Simulation summary

Q: What does LDA give for non-centrosymmetric orthorhombic Pca21 ZrO2 co-substituted with N on 3.12% of the anion positions and Cl on 3.12% of the anion positions (Zr32O60N2Cl2 cell, zero applied stress, homogeneous P reversal with polar → spacer and spacer → polar layer transformation) (remark: the same calculation in r2SCAN+rVV10 missed its lab check; real films switch at far lower fields)?
A: The intrinsic coercive field from the path's steepest slope (forward) is 10.9 MV/cm and the intrinsic coercive field from the path's steepest slope (backward) is 1.0 MV/cm.

Q: What does PBEsol give for polar Pca2₁ orthorhombic Hf0.5Zr0.5O2 ((101) thin film, in-plane biaxial strain 0%, one Hf16Zr16O64 quasirandom supercell, homogeneous ferroelectric switching along the polar/spacer layer-exchange path) (remark: the same calculation in r2SCAN+rVV10 missed its lab check; another path to the same state is lower; real films switch at far lower fields)?
A: The intrinsic coercive field from the path's steepest slope (forward) is 14.8 MV/cm and the intrinsic coercive field from the path's steepest slope (backward) is 14.3 MV/cm.

Task: estimate the LDA result for wurtzite-structure AlN containing 4.17 at.% strontium and 4.17 at.% zirconium relative to total cations (zero pressure, single Al44Sr2Zr2N48 SQS realization, uniform (no nucleation or domain walls) switching through the layered hexagonal structure) (remark: the same calculation in r2SCAN+rVV10 missed its lab check; real films switch at far lower fields).
Answer: intrinsic coercive field from the path's steepest slope (forward) 25.7 MV/cm and intrinsic coercive field from the path's steepest slope (backward) 25.3 MV/cm

Q: What does r2SCAN give for wurtzite Al0.75Sc0.25N with Si on 6.25% of the cation sites and compensating vacancies on 2.08% of the cation sites ((0001) film at +1% biaxial strain, one quasi-random Al32Sc12Si3N48 cell, uniform polarization reversal through the layered hexagonal structure) (remark: the same calculation in r2SCAN+rVV10 missed its lab check; real films switch at far lower fields)?
A: The intrinsic coercive field from the path's steepest slope (forward) is 23.5 MV/cm and the intrinsic coercive field from the path's steepest slope (backward) is 24.6 MV/cm.